DFT results

1. Mo3S4 (space group R-3): r2SCAN bare conduction-electron plasma energy Ep 1.67 eV, energy of the lowest-lying plasmon 22.35 eV, solar absorptivity of the opaque material 59 %, luminous transmittance of a 10 nm thick film 32 %, width of the energy range where the principal components of Re ε differ in sign 0.00 eV, avg. Im ε_inter for λ from 800 to 2500 nm 13
2. Ti2NiAs2 (space group P63/mmc): r2SCAN bare conduction-electron plasma energy Ep 1.94 eV, energy of the lowest-lying plasmon 19.25 eV, solar absorptivity of the opaque material 46 %, luminous transmittance of a 10 nm thick film 24 %, width of the energy range where the principal components of Re ε differ in sign 0.00 eV, avg. Im ε_inter for λ from 800 to 2500 nm 39
3. SbAs2P (space group R3m): r2SCAN+rVV10 bare conduction-electron plasma energy Ep 2.25 eV, energy of the lowest-lying plasmon 18.26 eV, solar absorptivity of the opaque material 41 %, luminous transmittance of a 10 nm thick film 14 %, width of the energy range where the principal components of Re ε differ in sign 0.00 eV, avg. Im ε_inter for λ from 800 to 2500 nm 38
4. CrFe2AlC (space group P4/mmm): r2SCAN bare conduction-electron plasma energy Ep 2.72 eV, energy of the lowest-lying plasmon 17.59 eV, solar absorptivity of the opaque material 50 %, luminous transmittance of a 10 nm thick film 32 %, avg. Im ε_inter for λ from 800 to 2500 nm 29
5. ZnRuNb6 (space group Pm-3): r2SCAN bare conduction-electron plasma energy Ep 3.75 eV, energy of the lowest-lying plasmon 20.27 eV, plasmonic FOM (−Re ε/Im ε) at 633 nm 0.41, solar absorptivity of the opaque material 31 %, luminous transmittance of a 10 nm thick film 13 %, avg. Im ε_inter for λ from 800 to 2500 nm 71
6. RhGe (space group P21/c): r2SCAN bare conduction-electron plasma energy Ep 1.68 eV, smallest principal value of unscreened ħω_p 1.56 eV, energy of the lowest-lying plasmon 19.64 eV, solar absorptivity of the opaque material 47 %, luminous transmittance of a 10 nm thick film 21 %, width of the energy range where the principal components of Re ε differ in sign 0.00 eV
7. Ag3Au4Sn2 (space group P-1): r2SCAN bare conduction-electron plasma energy Ep 6.11 eV, smallest principal value of unscreened ħω_p 5.74 eV, plasmonic FOM (−Re ε/Im ε) at 633 nm 0.93, solar absorptivity of the opaque material 26 %, luminous transmittance of a 10 nm thick film 24 %, width of the energy range where the principal components of Re ε differ in sign 0.00 eV
8. RhZn2Al (space group I-4m2): r2SCAN bare conduction-electron plasma energy Ep 5.22 eV, smallest principal value of unscreened ħω_p 4.47 eV, energy of the lowest-lying plasmon 16.06 eV, solar absorptivity of the opaque material 47 %, luminous transmittance of a 10 nm thick film 32 %, width of the energy range where the principal components of Re ε differ in sign 0.00 eV
9. ScFe2Al10 (space group Cmcm): r2SCAN bare conduction-electron plasma energy Ep 2.05 eV, smallest principal value of unscreened ħω_p 1.71 eV, energy of the lowest-lying plasmon 17.02 eV, solar absorptivity of the opaque material 41 %, luminous transmittance of a 10 nm thick film 14 %, width of the energy range where the principal components of Re ε differ in sign 0.00 eV
10. La10Sb3Te3 (space group P-62m): r2SCAN+rVV10 bare conduction-electron plasma energy Ep 2.71 eV, smallest principal value of unscreened ħω_p 2.14 eV, energy of the lowest-lying plasmon 11.61 eV, plasmonic FOM (−Re ε/Im ε) at 633 nm 0.18, solar absorptivity of the opaque material 51 %, luminous transmittance of a 10 nm thick film 53 %
11. RuMn (space group Pm-3m): r2SCAN bare conduction-electron plasma energy Ep 6.28 eV, energy of the lowest-lying plasmon 9.59 eV, solar absorptivity of the opaque material 38 %, luminous transmittance of a 10 nm thick film 19 %, avg. Im ε_inter for λ from 800 to 2500 nm 32
12. InAgCa (space group P-62m): r2SCAN bare conduction-electron plasma energy Ep 4.78 eV, smallest principal value of unscreened ħω_p 4.20 eV, energy of the lowest-lying plasmon 10.65 eV, plasmonic FOM (−Re ε/Im ε) at 633 nm 0.94, solar absorptivity of the opaque material 31 %, luminous transmittance of a 10 nm thick film 34 %
13. RhRuNbTa (space group I-4m2): r2SCAN bare conduction-electron plasma energy Ep 6.84 eV, smallest principal value of unscreened ħω_p 6.35 eV, energy of the lowest-lying plasmon 10.06 eV, solar absorptivity of the opaque material 37 %, luminous transmittance of a 10 nm thick film 12 %, width of the energy range where the principal components of Re ε differ in sign 0.00 eV
14. Sn3AuPd12 (space group P4/mmm): r2SCAN bare conduction-electron plasma energy Ep 3.07 eV, smallest principal value of unscreened ħω_p 2.75 eV, plasmonic FOM (−Re ε/Im ε) at 633 nm 0.33, solar absorptivity of the opaque material 35 %, luminous transmittance of a 10 nm thick film 20 %, width of the energy range where the principal components of Re ε differ in sign 0.00 eV
15. TaS5 (space group P21/m): r2SCAN+rVV10 bare conduction-electron plasma energy Ep 2.66 eV, smallest principal value of unscreened ħω_p 0.81 eV, energy of the lowest-lying plasmon 1.15 eV, extent of the optically clear region above the plasmon energy 0.07 eV, solar absorptivity of the opaque material 68 %, luminous transmittance of a 10 nm thick film 50 %
16. ZnRh2Zr3 (space group P4/mmm): r2SCAN bare conduction-electron plasma energy Ep 4.59 eV, smallest principal value of unscreened ħω_p 3.39 eV, energy of the lowest-lying plasmon 12.30 eV, plasmonic FOM (−Re ε/Im ε) at 633 nm 0.36, solar absorptivity of the opaque material 39 %, luminous transmittance of a 10 nm thick film 28 %
17. TaNbPd2B2 (space group Amm2): r2SCAN bare conduction-electron plasma energy Ep 4.50 eV, smallest principal value of unscreened ħω_p 2.83 eV, energy of the lowest-lying plasmon 18.75 eV, solar absorptivity of the opaque material 43 %, luminous transmittance of a 10 nm thick film 18 %, width of the energy range where the principal components of Re ε differ in sign 0.00 eV
18. ScOsGe (space group P-62m): r2SCAN bare conduction-electron plasma energy Ep 2.64 eV, smallest principal value of unscreened ħω_p 0.86 eV, energy of the lowest-lying plasmon 19.69 eV, solar absorptivity of the opaque material 49 %, luminous transmittance of a 10 nm thick film 22 %, width of the energy range where the principal components of Re ε differ in sign 0.29 eV
19. ZnPtNiMn (space group I-4m2): r2SCAN bare conduction-electron plasma energy Ep 3.35 eV, smallest principal value of unscreened ħω_p 3.15 eV, plasmonic FOM (−Re ε/Im ε) at 633 nm 0.17, solar absorptivity of the opaque material 36 %, luminous transmittance of a 10 nm thick film 15 %, width of the energy range where the principal components of Re ε differ in sign 0.00 eV
20. GaAuPd (space group P-62m): r2SCAN bare conduction-electron plasma energy Ep 5.74 eV, smallest principal value of unscreened ħω_p 5.47 eV, plasmonic FOM (−Re ε/Im ε) at 633 nm 0.14, solar absorptivity of the opaque material 38 %, luminous transmittance of a 10 nm thick film 18 %, width of the energy range where the principal components of Re ε differ in sign 0.00 eV
21. Fe2Ca2C3 (space group C2/m): r2SCAN bare conduction-electron plasma energy Ep 3.55 eV, smallest principal value of unscreened ħω_p 1.96 eV, energy of the lowest-lying plasmon 10.59 eV, solar absorptivity of the opaque material 54 %, luminous transmittance of a 10 nm thick film 32 %, width of the energy range where the principal components of Re ε differ in sign 0.00 eV
22. SrAg2Sn2 (space group C2/m): r2SCAN bare conduction-electron plasma energy Ep 5.41 eV, smallest principal value of unscreened ħω_p 4.81 eV, energy of the lowest-lying plasmon 11.56 eV, solar absorptivity of the opaque material 46 %, luminous transmittance of a 10 nm thick film 35 %, width of the energy range where the principal components of Re ε differ in sign 0.00 eV
23. SrPt3Al5 (space group Cmcm): r2SCAN bare conduction-electron plasma energy Ep 4.50 eV, smallest principal value of unscreened ħω_p 2.67 eV, energy of the lowest-lying plasmon 15.44 eV, plasmonic FOM (−Re ε/Im ε) at 633 nm 0.88, solar absorptivity of the opaque material 35 %, luminous transmittance of a 10 nm thick film 40 %
24. Ga3Mg2Y (space group P-3m1): r2SCAN bare conduction-electron plasma energy Ep 6.57 eV, smallest principal value of unscreened ħω_p 6.20 eV, energy of the lowest-lying plasmon 13.21 eV, plasmonic FOM (−Re ε/Im ε) at 633 nm 0.38, solar absorptivity of the opaque material 28 %, luminous transmittance of a 10 nm thick film 18 %